First-principles data

4H-SiC (P63mc), In on C's site, 4H polytype, hexagonal (h) C site, charge +2, 3 unpaired electrons, no free-carrier scattering, 1e20 defects/cm³ / r2SCAN + T-matrix and Boltzmann transport (remark: this method missed its lab check on dopants that give free carriers; the defect's scattering is probably a little low; leaves out scattering by the defect's spin or reorientation) / mean phonon-defect scattering rate from the force-constant change alone (2 THz) 0.33 ns⁻¹ / mean phonon-defect scattering rate from the force-constant change alone (3 THz) 1.8 ns⁻¹ / mean phonon-defect scattering rate from the force-constant change alone (4 THz) 7.0 ns⁻¹ / mean phonon-defect scattering rate from the force-constant change alone (6 THz) 280 ns⁻¹ / mean phonon-defect scattering rate from the force-constant change alone (8 THz) 150 ns⁻¹ / mean phonon-defect scattering rate from the force-constant change alone (12 THz) 120 ns⁻¹
hexagonal GaN, substitutional oxygen impurity at the nitrogen site, +1 charge state, 1 × 10²⁰ defects per cm³, excluding phonon scattering by free carriers / PBEsol (partly with r2SCAN force constants) + T-matrix and Boltzmann transport (remark: the same calculation in r2SCAN missed its lab check on dopants that give free carriers; the defect's scattering is probably a little low) / mean phonon-defect scattering rate from the force-constant change alone (1 THz) 0.0051 ns⁻¹ / mean phonon-defect scattering rate from the force-constant change alone (1.5 THz) 0.030 ns⁻¹ / mean phonon-defect scattering rate from the force-constant change alone (2 THz) 0.11 ns⁻¹ / mean phonon-defect scattering rate from the force-constant change alone (3 THz) 1.0 ns⁻¹ / mean phonon-defect scattering rate from the force-constant change alone (4 THz) 12 ns⁻¹ / mean phonon-defect scattering rate from the force-constant change alone (6 THz) 16 ns⁻¹
wurtzite AlN (P6$_3$mc), substitutional silicon impurity at the aluminum site, +1 charge state, 1 × 10²⁰ defects per cm³, excluding phonon scattering by free carriers / PBEsol (partly with r2SCAN force constants) + T-matrix and Boltzmann transport (remark: the same calculation in r2SCAN missed its lab check on dopants that give free carriers; the defect's scattering is probably a little low) / mean phonon-defect scattering rate from the force-constant change alone (2 THz) 0.029 ns⁻¹ / mean phonon-defect scattering rate from the force-constant change alone (3 THz) 0.18 ns⁻¹ / mean phonon-defect scattering rate from the force-constant change alone (4 THz) 0.66 ns⁻¹ / mean phonon-defect scattering rate from the force-constant change alone (6 THz) 5.2 ns⁻¹ / mean phonon-defect scattering rate from the force-constant change alone (8 THz) 25 ns⁻¹ / mean phonon-defect scattering rate from the force-constant change alone (12 THz) 20 ns⁻¹
alpha-Ga$_2$O$_3$, substitutional hafnium impurity at the gallium site, +1 charge state, 1 × 10²⁰ defects per cm³, excluding phonon scattering by free carriers / PBEsol (partly with r2SCAN force constants) + T-matrix and Boltzmann transport (remark: the same calculation in r2SCAN missed its lab check on dopants that give free carriers; the defect's scattering is probably a little low) / mean phonon-defect scattering rate from the force-constant change alone (1.5 THz) 0.37 ns⁻¹ / mean phonon-defect scattering rate from the force-constant change alone (2 THz) 1.4 ns⁻¹ / mean phonon-defect scattering rate from the force-constant change alone (3 THz) 15 ns⁻¹ / mean phonon-defect scattering rate from the force-constant change alone (4 THz) 48 ns⁻¹ / mean phonon-defect scattering rate from the force-constant change alone (6 THz) 25 ns⁻¹ / mean phonon-defect scattering rate from the force-constant change alone (8 THz) 93 ns⁻¹
diamond-cubic Ge (Fd$\bar{3}$m), sulfur on a lattice site, charge state +1, 1 unpaired electron, free-carrier scattering neglected, defect concentration 1 × 10²⁰ cm⁻³ / PBEsol (partly with r2SCAN force constants) + T-matrix and Boltzmann transport (remark: the same calculation in r2SCAN missed its lab check on dopants that give free carriers; leaves out scattering by the defect's spin or reorientation; from a small supercell, whose images affect the defect strongly; the host's gap nearly or wholly closes in this functional; sensitive to a small gap between the defect's levels) / mean phonon-defect scattering rate from the force-constant change alone (0.5 THz) 0.11 ns⁻¹ / mean phonon-defect scattering rate from the force-constant change alone (1 THz) 2.1 ns⁻¹ / mean phonon-defect scattering rate from the force-constant change alone (1.5 THz) 20 ns⁻¹ / mean phonon-defect scattering rate from the force-constant change alone (2 THz) 46 ns⁻¹ / mean phonon-defect scattering rate from the force-constant change alone (3 THz) 24 ns⁻¹ / mean phonon-defect scattering rate from the force-constant change alone (4 THz) 170 ns⁻¹
ZnInGaO$_4$ (zinc indium gallium oxide) (R3m), substitutional gold impurity at the zinc site, ordered cell, defect charge +1, defect density 1e20 cm⁻³, scattering by free carriers not included / HSE06 (partly with r2SCAN force constants) + T-matrix and Boltzmann transport (remark: the same calculation in r2SCAN missed its lab check on dopants that give free carriers; the defect's scattering is probably a little low; the real, disordered material conducts heat much less well) / mean phonon-defect scattering rate from the force-constant change alone (0.5 THz) 0.026 ns⁻¹ / mean phonon-defect scattering rate from the force-constant change alone (1 THz) 0.42 ns⁻¹ / mean phonon-defect scattering rate from the force-constant change alone (1.5 THz) 2.5 ns⁻¹ / mean phonon-defect scattering rate from the force-constant change alone (2 THz) 10 ns⁻¹ / mean phonon-defect scattering rate from the force-constant change alone (3 THz) 63 ns⁻¹ / mean phonon-defect scattering rate from the force-constant change alone (4 THz) 51 ns⁻¹
alpha-Al2O3 (R-3c), F on O's site, charge +1, no free-carrier scattering, 1e20 defects/cm³ / PBEsol (partly with r2SCAN force constants) + T-matrix and Boltzmann transport (remark: the same calculation in r2SCAN missed its lab check on dopants that give free carriers; the defect's scattering is probably a little low) / mean phonon-defect scattering rate from the force-constant change alone (2 THz) 0.16 ns⁻¹ / mean phonon-defect scattering rate from the force-constant change alone (3 THz) 0.88 ns⁻¹ / mean phonon-defect scattering rate from the force-constant change alone (4 THz) 3.0 ns⁻¹ / mean phonon-defect scattering rate from the force-constant change alone (6 THz) 21 ns⁻¹ / mean phonon-defect scattering rate from the force-constant change alone (8 THz) 44 ns⁻¹ / mean phonon-defect scattering rate from the force-constant change alone (12 THz) 82 ns⁻¹
beta-Si$_3$N$_4$ (P6$_3$/m), substitutional magnesium impurity at the silicon site, charge state 0, 2 unpaired spins, defect concentration 1e20 cm⁻³ / HSE06 (partly with r2SCAN force constants) + T-matrix and Boltzmann transport (remark: the same calculation in r2SCAN missed its lab check; leaves out scattering by the defect's spin or reorientation; this method makes the pure crystal's conductivity far too high; the force constants are rough) / mean phonon-defect scattering rate from the force-constant change alone (2 THz) 3.9 ns⁻¹ / mean phonon-defect scattering rate from the force-constant change alone (3 THz) 46 ns⁻¹ / mean phonon-defect scattering rate from the force-constant change alone (4 THz) 97 ns⁻¹ / mean phonon-defect scattering rate from the force-constant change alone (6 THz) 330 ns⁻¹ / mean phonon-defect scattering rate from the force-constant change alone (8 THz) 220 ns⁻¹ / mean phonon-defect scattering rate from the force-constant change alone (12 THz) 170 ns⁻¹
cubic diamond (C), interstitial boron, charge-neutral paramagnetic centers with 1 unpaired electron, N$_{def}$ = 1×10^20 cm^-3 / HSE06 (partly with r2SCAN force constants) + T-matrix and Boltzmann transport (remark: the same calculation in r2SCAN missed its lab check; leaves out scattering by the defect's spin or reorientation; from a small supercell, whose images affect the defect strongly) / mean phonon-defect scattering rate from the force-constant change alone (4 THz) 0.64 ns⁻¹ / mean phonon-defect scattering rate from the force-constant change alone (6 THz) 4.5 ns⁻¹ / mean phonon-defect scattering rate from the force-constant change alone (8 THz) 30 ns⁻¹ / mean phonon-defect scattering rate from the force-constant change alone (12 THz) 150 ns⁻¹ / mean phonon-defect scattering rate from the force-constant change alone (16 THz) 160 ns⁻¹ / mean phonon-defect scattering rate from the force-constant change alone (24 THz) 130 ns⁻¹
zinc-blende GaP (F-43m), Si on Ga's site, charge +1, no free-carrier scattering, 1e20 defects/cm³ / PBEsol (partly with r2SCAN force constants) + T-matrix and Boltzmann transport (remark: the same calculation in r2SCAN missed its lab check on dopants that give free carriers; the defect's scattering is probably a little low) / mean phonon-defect scattering rate from the force-constant change alone (0.5 THz) 0.00097 ns⁻¹ / mean phonon-defect scattering rate from the force-constant change alone (1 THz) 0.016 ns⁻¹ / mean phonon-defect scattering rate from the force-constant change alone (1.5 THz) 0.12 ns⁻¹ / mean phonon-defect scattering rate from the force-constant change alone (2 THz) 1.1 ns⁻¹ / mean phonon-defect scattering rate from the force-constant change alone (3 THz) 21 ns⁻¹
MgO (Fm-3m), Nb on Mg's site, neutral, 3 unpaired electrons, 1e20 defects/cm³ / r2SCAN + T-matrix and Boltzmann transport (remark: this method missed its lab check; leaves out scattering by the defect's spin or reorientation) / mean phonon-defect scattering rate from the force-constant change alone (2 THz) 0.30 ns⁻¹ / mean phonon-defect scattering rate from the force-constant change alone (3 THz) 1.4 ns⁻¹ / mean phonon-defect scattering rate from the force-constant change alone (4 THz) 4.2 ns⁻¹ / mean phonon-defect scattering rate from the force-constant change alone (6 THz) 17 ns⁻¹ / mean phonon-defect scattering rate from the force-constant change alone (8 THz) 42 ns⁻¹ / mean phonon-defect scattering rate from the force-constant change alone (12 THz) 130 ns⁻¹
AlSb (aluminum antimonide) (F$\bar{4}$3m), substitutional carbon impurity at the aluminum site, +1 charge state, 1 × 10²⁰ defects per cm³, excluding phonon scattering by free carriers / r2SCAN + T-matrix and Boltzmann transport (remark: this method missed its lab check on dopants that give free carriers; the defect's scattering is probably a little low) / mean phonon-defect scattering rate from the force-constant change alone (0.5 THz) 0.015 ns⁻¹ / mean phonon-defect scattering rate from the force-constant change alone (1 THz) 0.46 ns⁻¹ / mean phonon-defect scattering rate from the force-constant change alone (1.5 THz) 9.0 ns⁻¹ / mean phonon-defect scattering rate from the force-constant change alone (2 THz) 48 ns⁻¹ / mean phonon-defect scattering rate from the force-constant change alone (3 THz) 88 ns⁻¹